DFT results

| Compound | Space group | Method | Volume per atom [Å^3/atom] |
|---|---|---|---|
| In5P2As2Sb | Imm2 | PET-OMAD-S+D3(BJ) (machine-learned potential) | 27.3 |